First-principles data

formula & symmetry & case & theory & calculated band-gap energy [eV] \\
\hline
Au$_2$Ni$_3$Sn$_2$(10$\bar{1}$1) & R$\bar{3}$m & slab thickness = 11.0 Å & HSE12s & 0.00 \\
Li$_2$SrSe$_2$(11$\bar{2}$0) & P$\bar{3}$m1 & slab thickness = 12.9 Å & HSE06 & 3.61 \\
Hf$_2$N(001) & Pnnm & slab thickness = 9.6 Å & HISS+SOC & 0.00 \\
Pt$_3$Zn$_2$ & - & (0001)-oriented slab, thickness ≈ 11 Å, indexed as {111} in the underlying cubic cell, Rh substituted for the outermost Pt & sX-LDA & 0.00 \\
LaAg$_8$Te$_6$ & R$\bar{3}$ & - & PBEsol & 0.00 \\
Sc$_5$SeS$_5$(010) & P$\bar{1}$ & slab thickness = 10.9 Å & PBEsol & 0.00 \\
NiAu(001) & P4/nmm & slab thickness = 6.9 Å & HSE06 & 0.00 \\
Na$_4$Ag$_2$SbBi & Amm2 & - & HSE06 & 1.01 \\
CaGa2SiN4 & I-42m & - & HSE06 & 3.13 \\
K$_2$AcBiTe$_4$ & P2/m & - & revPBE0 & 2.73 \\
MgPbSe$_2$(11$\bar{2}$0) & R3m & slab thickness = 12.0 Å & PBEsol & 1.49 \\
Ca$_3$PdNi(010) & P2$_1$/m & slab thickness = 4.2 Å & PBEsol & 0.00 \\
HfZrSn & P4/nmm & (100) surface, 6.1 Å film & N12 & 0.00 \\
HfNi$_2$As$_2$(11$\bar{2}$0) & P$\bar{3}$m1 & slab thickness = 3.9 Å & vdW-DF-C09 & 0.00 \\
Cs$_2$PbF$_6$(11$\bar{2}$0) & P$\bar{3}$m1 & slab thickness = 12.8 Å & HSE06 & 5.61 \\
Rb$_2$NaAs(10$\bar{1}$0) & P6$_3$/mmc & slab thickness = 9.3 Å & HSEsol & 0.27 \\